Simulation summary

| formula | space group | theory | remark | top optical phonon [cm-1] |
|---|---|---|---|---|
| AuAg2AsS4 | P-42m | PET-OMat-S (machine-learned potential) | without LO-TO splitting | 312 |